Computed values

Crystal	Space group	Case	Method	Remark	Result
the reaction NiCp(NO)* → Ni(cyclo[CCHCHCHCH])(NO)* + H* on Ni-terminated δ-Ni2Si(100) (axes b < a < c) precovered with 3.8 Cl per nm²	-	1.05 nm² cell	rev-vdW-DF2	this method missed its lab check on clean surfaces' barriers; the layer rearranges into a higher form than its reference, and a lower one may exist; an adsorbate's ring lies on the surface, and has nearly left its metal; no saddle was found on the path	energy of the proposed path's top above the adsorbed reactant 1.51 eV
F-covered monoclinic ZrO2(-111), 18.0 F atoms/nm²	-	reaction Zr(CF3COO)3* + F* + CF3COOH(g) → Zr(CF3COO)4* + HF(g) at a top Zr atom (originally bonded to 6 F; already out on the surface, 6.4 Å from its lattice site), surface: rebuilt, cell area: 1.33 nm²	HSE06-D3(BJ)//r²SCAN+rVV10	not checked against measurements; crowded by its periodic images; includes a rearrangement of the surface; the surface has many rebuilt forms, and lower ones may exist; the surface is metastable, as it has a lower form	reaction energy of the ligand's uptake -0.33 eV
magnesium aluminum oxide spinel	-	interstitial Si atom (Si(i))	HSE	a lower state may be missing; the guest may have taken a host atom's site; the host's gap may be too narrow; this method missed its lab check	transition level above valence band (+4/+2) 4.49 eV; transition level below conduction band (+4/+2) 2.69 eV
(101)-oriented alpha-cristobalite SiO2 with a silanol number of 4.9 OH/nm2 (all single silanols)	-	reaction O-Sn(NMe2)3* + N2H4 → O-Sn(NMe2)2(NHNH2)* + HNMe2 (co-reactant's ligand exchange; following O-H* + Sn(NMe2)4 → O-Sn(NMe2)3* + HNMe2; the grafted Sn is bonded to one O of the surface), 1.63 nm² supercell	r²SCAN+rVV10	-	change in the cell's outward dipole (after the step, with any gaseous product gone, from the surface before the step) 0.17 e Å
low-density amorphous InGaZnO4 (5.53 g/cm³) with one O atom replaced by F	-	mean value over the sites	HISS	a learned potential made the glass; not checked against measurements; a lower hop is often missed; one hop doesn't show how mobile it is; the sites that gave a value needn't be typical	lowest single-hop barrier (charge +1, F moves to another place) 1.58 eV
the reaction Ta(NH)Br3* + H* → Ta(NH)Br2* + HBr* on N-terminated ε-TaN(10-11)	-	-	harmonic transition-state theory on optB88-vdW//rev-vdW-DF2	the same calculation in rev-vdW-DF2 missed its lab check on barriers; the path's real top is probably higher; only an estimate, as no saddle converged	log10 of the forward rate constant in s⁻¹ (200 °C, per site at unit coverages) -5.1; log10 of the forward rate constant in s⁻¹ (300 °C, per site at unit coverages) -1.8; log10 of the forward rate constant in s⁻¹ (400 °C, per site at unit coverages) 0.6; log10 of the backward rate constant in s⁻¹ (300 °C, per site at unit coverages) 11.2
cubic trinickel silicide	Pm-3m	Cu dopant on a Si site (Cu(Si))	PBEsol on r²SCAN geometries	not checked against measurements	solution energy (against bulk Cu and bulk Si) 2.55 eV
aqueous cleavage of the Si-N bond of Si(OPO(OH)2)(OH)2-NHSiH3 (a cluster model of nitride in phosphoric acid) by water (helped by NH3)	-	3 added explicit waters, c(etchant) = 1 mol/L, along the associative path	ωB97M-V/SMD//B3LYP-D4	this method missed its lab check	Gibbs energy of the reactant complex relative to the separated reactants (25 °C) -56.1 kJ/mol; Gibbs energy of the first transition state relative to the separated reactants (Si-O forms and H transfer, 25 °C) -3.0 kJ/mol; Gibbs energy of the intermediate relative to the separated reactants (adduct, 25 °C) -47.0 kJ/mol; Gibbs energy of the second transition state relative to the separated reactants (Si-N breaks, 25 °C) -44.2 kJ/mol; Gibbs energy of the product complex relative to the separated reactants (25 °C) -81.1 kJ/mol
otherwise clean GaP(110)	-	reaction CH3* + H* → CH4(g) (recombinative desorption) at two top atoms that face each other across a trough (Ga-CH3 and P-H), 1.25 nm² cell	r²SCAN+rVV10	not checked against measurements	reaction energy (to the separated products) -0.26 eV; reaction energy (to the adsorbed products, before desorption) -0.46 eV; desorption energy of the gaseous product 0.20 eV
Si3N4(0001) (beta phase) with surface concentrations of 6.0 × 10¹⁴ F/cm² and 6.0 × 10¹⁴ NH/cm²	-	ligand transfer F* + AlCl3 → Cl* + AlFCl2, which hands Cl to a top Si atom (originally bonded to 3 N and 1 F), 1.50 nm² surface cell	ωB97M-V//r²SCAN+rVV10 with a CCSD(T) cluster correction	r2SCAN+rVV10 missed its lab check on barriers; a higher saddle may lie on the way; the saddle covers only part of the step; the saddle may be that of another motion	activation barrier (from the adsorbed state) 0.99 eV; transition-state energy (relative to the separated reactants) -0.05 eV; reverse barrier (from the adsorbed products) 0.69 eV; overall barrier (largest rise from any state to a later one, desorption included) 1.42 eV
α-gallium(III) nitride	-	Li–Al defect pair (Li(Ga)–Al(Ga)), charge 0, spin 1, about C1 symmetry, nucleus: Li with 4 N at 1.92 to 2.32 Å, part of the defect, 2.27 Å from the atom with the most spin	r²SCAN on HSE06 geometries	-	isotropic ⁷Li hyperfine coupling a -8.86 MHz; axial ⁷Li hyperfine coupling b (A∥ = a + 2b) -1.13 MHz; quadrupole coupling eQVzz/h of ⁷Li 0.40 MHz; net spin on the atom (in its Voronoi cell) 0.044 electrons
tetragonal MgZnSe2	P-4m2	Ga dopant on a Zn site (Ga(Zn)), ordered alloy, chemical potentials referenced to the elemental phases	HSE	a lower state may be missing; not checked against measurements	formation energy with Fermi level in mid gap 0.32 eV; most stable charge with Fermi level in mid gap 1 e; formation energy with Fermi level at valence band top (charge +1) -1.16 eV